ωB97M-V/SMD//B3LYP-D4 with no outer waters predicts that the [Hf(C₄H₄O₅)(H₂O)₅]²⁺ complex in water (dodecahedral, singlet, ligand bound by 1 alcohol O and 2 carboxyl O, protonated at carboxyl O; ligand, in any protonation state: L-malate) has a Wiberg bond index (WBI) of the Hf–O(alcohol) bond to the ligand of 0.81, a smallest Hf–O_carboxyl WBI of 0.35, a highest WBI among the bonds from Hf to the ligand's carboxyl O atoms of 0.51, a WBI_min(Hf–OH2) of 0.32 and a largest Wiberg index between hafnium and any aqua ligand of 0.40.